DFT results

| Crystal | Symmetry | Theory | Direct absorption onset at α = 1 μm⁻¹ [eV] | Calculated absorption onset energy minus bandgap [eV] | Direct absorption onset at α = 10 μm⁻¹ [eV] | Absorption coefficient at 589 nm from direct transitions [per μm] | Maximum theoretical PV efficiency for a 0.5-micrometer-thick absorber (direct absorption only) [%] |
|---|---|---|---|---|---|---|---|
| CsHIF₇ | P-1 | r²SCAN shifted to the HSE06 gap | 6.45 | 0.01 | 6.49 | 0.00 | 0.0 |
| ScMgLiF₆ | P4₂nm | r²SCAN shifted to the HSE06 gap | 9.48 | 0.30 | 9.64 | 0.00 | 0.0 |
| Tl2SrMgCl6 | R-3 | r²SCAN+rVV10 shifted to the HSE06 gap | 5.28 | 0.02 | 5.39 | 0.00 | 0.0 |
| TiK₂CsF₆ | P2₁/c | r²SCAN+U shifted to the HSE06 gap | 7.90 | 4.62 | 8.14 | 0.00 | 0.1 |
| Rb3Hg2F7 | I4/mmm | r²SCAN shifted to the HSE06 gap | 4.82 | 1.80 | 5.14 | 0.00 | 0.0 |
| NaInPO₄F | C2/c | r²SCAN shifted to the HSE06 gap | 6.34 | 0.96 | 7.04 | 0.00 | 0.0 |
| NASICON-type AgSn₂P₃O₁₂ | - | r²SCAN shifted to the HSE06 gap | 5.47 | 1.06 | 7.27 | 0.00 | 0.0 |
| PdCs₂PoO₆ | P-3m1 | r²SCAN shifted to the HSE06 gap | 3.66 | 0.30 | 4.04 | 0.00 | 0.7 |
| Tl2CdZnF6 | P4/mmm | r²SCAN shifted to the HSE06 gap | 5.19 | 0.10 | 5.50 | 0.00 | 0.0 |
| AlOF (aluminum fluoride oxide) | P4₁2₁2 | r²SCAN shifted to the HSE06 gap | 7.90 | 0.78 | 8.98 | 0.00 | 0.0 |
| C₄H₉NO₂ | C2/c | r²SCAN+rVV10 shifted to the HSE06 gap | 6.98 | 0.20 | 7.78 | 0.00 | 0.0 |
| Mg4Te3S | Pmn21 | r²SCAN+rVV10 shifted to the HSE06 gap | 3.44 | 0.10 | 4.28 | 0.00 | 1.5 |